First-principles data

interstitial O in amorphous InGaZnO4 (cooled at 270 K/ps), mean over sites / HSE06 + transition-state theory with r2SCAN prefactors (remark: a learned potential made the glass; not checked against measurements; it may sooner change its charge at most sites; a lower hop is often missed) / log10 of the lowest-barrier hop's rate per second (charge 0, the O-O bond passes to another pair of O, at 100 °C) -6.0 / log10 of the lowest-barrier hop's rate per second (charge 0, the O-O bond passes to another pair of O, at 250 °C) -0.6 / log10 of the lowest-barrier hop's rate per second (charge 0, the O-O bond passes to another pair of O, at 400 °C) 2.5